First-principles data

With PBEsol+DMFT, we obtain for CrAl7 (space group Fm-3m) a largest persistent d-electron local moment in the paramagnet of 3.047 μB and a maximum instantaneous local moment of a d shell of 3.400 μB.